With vdW-DF-cx, we obtain for Cl_O (site 1 of 2) in SrBa2O3 (Fddd) (1 in 12) (remark: doubtful: it includes the strain energy of another functional's geometry) a substitutional energy of 2.10 eV.
With TM, we obtain for S_N in ditungsten nitride (P63/mmc) (1 in 8) (remark: doubtful: it includes the strain energy of another functional's geometry) a substitutional energy of 1.62 eV.
Calculations on O_N (site 3 of 8) in ordered Ga0.25Al0.75BN2 (Cm) (1 in 16) with vdW-DF (remark: doubtful: it includes the strain energy of another functional's geometry) yield a substitutional energy of 0.48 eV.
With PBEsol, we obtain for Sn_Ge in germylpotassium (P21/m) (1 in 6) a substitutional energy of 0.31 eV.